DFT results

At the r²SCAN level, cubic perovskite ZnKF$_3$ shows a ρ of 4.05 g/cc, an E$_{hull}$ (compound itself excluded from the hull) of -23 meV/atom and a cohesive energy (E$_{coh}$) of 3.83 eV/atom. Experiment gives ZnKF3 (Pm-3m) a density of 4.024 g/cm³ (cubic perovskite, 295 K, X-ray density). According to PBE, the Σ = 5 (210) boundary in platinum with two Bi segregants has a γ$_{GB}$ of -0.443 J/m2, an average segregation energy of -1.51 eV per solute and a segregation energy of the most weakly bound solute of -1.65 eV. At the r2SCAN+rVV10 level, monoclinic TiRb$_2$Cl$_4$F$_2$ in C2/m shows an electron density-of-states effective mass of 4.97 m0, a lightest principal electron mass of 2.72 m0, an electron effective mass in the heaviest direction of 41.68 m0, a splitting between the lowest and next conduction bands at the conduction band minimum of 0.75 eV, a DOS effective mass m$_d$* for holes of 2.65 m0 and a minimum eigenvalue of the hole effective-mass tensor of 1.16 m0. According to r2SCAN+rVV10, monoclinic ReTaO$_6$ in P2$_1$ has a magnetic moment per atom of 0.00 μB/atom.